First-principles data

Formula; Space group; Functional; Remark; Magnetic moment [μB/atom]
barium tantalum tungsten nitride (BaTa3W3N9); No. 157; r²SCAN; the magnetic order is undecided; 0.08
molybdenum oxide (MoO3); No. 197; SCAN; -; 0.00
LaPrHo2Sb2Se2; I4/mmm; r²SCAN; 4f moments left out; 0.00
Si6P2S9; No. 5; HSEsol; -; 0.00
Be9C3N2; No. 58; r2SCANh; -; 0.00
lead thorium chloride (PbThCl6); No. 163; r2SCAN+rVV10; -; 0.00
Cs2Dy2SeS3; R-3m; r2SCAN+rVV10; 4f moments left out; 0.00
rubidium holmium oxide (Rb3HoO3); No. 12; r²SCAN; 4f moments left out; 0.00
chalcopyrite SnMnAs2; -; r²SCAN; -; 0.00
potassium bismuth titanium oxide (K2Bi2Ti3O10); No. 41; r2SCAN+rVV10; -; 0.00
zirconium aluminum silicide (Zr3Al2Si); No. 70; r²SCAN; -; 0.00
platinum germanide (Pt11Ge6); No. 115; r²SCAN; -; 0.00
nickel indium antimonide (Ni2InSb); No. 187; r2SCAN+rVV10; -; 0.00
niobium nickel telluride (NbNi2Te2); No. 62; r2SCAN+rVV10; -; 0.00
Co2Ru2GaAl3; P4/nmm; r²SCAN; -; 0.00
La23Se32; P1; r²SCAN; -; 0.00
Lu2CrO6; C2/c; r²SCAN; -; 0.00
Ca3Sc2Hf5N10; C2/m; r²SCAN; -; 0.00
potassium platinum silicide (KPtSi); No. 194; r²SCAN; -; 0.00
titanium molybdenum telluride (TiMoTe4); No. 6; r2SCAN+D4; -; 0.00
Zn5Se4F2; No. 141; r2SCAN+rVV10; -; 0.00
sodium scandium sulfide (Na2Sc5S6); No. 166; r2SCAN+rVV10; -; 0.00
Ba4PdSe3; Pm-3m; r2SCAN+rVV10; -; 0.00
Ba2C20F3; No. 47; r²SCAN; -; 0.00